Simulation summary

The (11-20) facet of InGaAsP in No. 160 was studied in r²SCAN, where its IP equals 5.13 eV.